Te17Se12 (space group P1, no. 1), (100) facet by r2SCAN+rVV10 (remark: perhaps lowered by a distortion) => E_surf 0.2 J m⁻²
Ca3Mg2Ni13 (space group R-3m, no. 166), (01-12) facet by DFT (r2SCAN) => E_surf 1.5 J m⁻²
Na3AlH6 (space group P21/c), (100) surface by DFT (r2SCAN) => E_surf 0.5 J m⁻²
YPtSb (space group F-43m), (100) surface by DFT (PBEsol) => E_surf 1.3 J m⁻²
Ni3Sn4 (space group C2/m, no. 12), (112) facet, nonmagnetic calculation by DFT (PBEsol) => E_surf 1.2 J m⁻²
Co4SnS8 (space group F-43m, no. 216), (100) facet, nonmagnetic calculation by DFT (r2SCAN) => E_surf 0.4 J m⁻²
Al3BN4 (space group Cm, no. 8), (31-3) facet by DFT (r2SCAN) => E_surf 1.9 J m⁻²
Sc2Fe3Al (space group P6_3/mmc, no. 194), (10-13) facet by DFT (r2SCAN) => E_surf 1.9 J m⁻²
Chevrel phase CeMo6S8, (01-12) facet by r2SCAN+rVV10 => E_surf 0.9 J m⁻²
SeI3 (space group C2/m), (401) surface by r2SCAN+rVV10 => E_surf 0.1 J m⁻²
KGeP (space group P63mc), (21-30) surface by DFT (r2SCAN) => E_surf 0.5 J m⁻²
Mn2CoSi (space group I-4m2, no. 119), (101) facet by DFT (r2SCAN) => E_surf 2.1 J m⁻²
MnPd5 (space group Cmmm), (131) surface by DFT (r2SCAN) => E_surf 1.5 J m⁻²
Co3Al2Sn2 (space group Immm, no. 71), (011) facet by DFT (r2SCAN) => E_surf 1.6 J m⁻²
Ca2MnF6 (space group P42/mnm), (103) surface by r2SCAN+U => E_surf 0.6 J m⁻²
Cs2PBr5 (space group I4mm), (112) surface by DFT (r2SCAN) => E_surf 0.1 J m⁻²
TiVGaN (space group P6_3mc, no. 186), (10-10) facet by DFT (r2SCAN) => E_surf 1.6 J m⁻²
Zn2Si2AsP3 (space group C2), (001) surface by DFT (r2SCAN) => E_surf 1.0 J m⁻²
Li3PaS4 (space group P2/c), (10-1) surface by DFT (r2SCAN) => E_surf 0.5 J m⁻²
Mg2Ni2H5 (space group P4/mmm, no. 123), (001) facet, nonmagnetic calculation by DFT (r2SCAN) => E_surf 1.0 J m⁻²
Ta4NiGa (space group P4/mcc), (210) surface, no spin by DFT (r2SCAN) => E_surf 3.0 J m⁻²
chalcopyrite ZnGeSb2 (space group I-42d), (101) surface by DFT (r2SCAN) (remark: may be polar) => E_surf 0.6 J m⁻²
MnPd2 (space group Pnma, no. 62), (012) facet by DFT (r2SCAN) => E_surf 1.7 J m⁻²
BaBe2N2 (space group I4/mcm, no. 140), (001) facet by DFT (r2SCAN) => E_surf 0.8 J m⁻²
chalcopyrite AgInS2 (space group I-42d), (101) surface by DFT (r2SCAN) => E_surf 0.4 J m⁻²
Ti2Ni (space group Fd-3m, no. 227), (311) facet by DFT (r2SCAN) => E_surf 2.2 J m⁻²
Ba3NiO4 (space group R-3, no. 148), (0001) facet by r2SCAN+U => E_surf 0.5 J m⁻²
TbMgCo4 (space group F-43m, no. 216), (210) facet by DFT (r2SCAN) => E_surf 1.8 J m⁻²
chlorotrifluorosilane (space group P2_1, no. 4), (111) facet by r2SCAN+rVV10 => E_surf 0.1 J m⁻²
KPtBi2 (space group R3m, no. 160), (0001) facet by DFT (r2SCAN) => E_surf 0.4 J m⁻²
calcium stannate (space group R-3, no. 148), (0001) facet by DFT (r2SCAN) => E_surf 0.9 J m⁻²
Au7ZnAl2 (space group I4/mmm, no. 139), (102) facet by DFT (r2SCAN) => E_surf 0.9 J m⁻²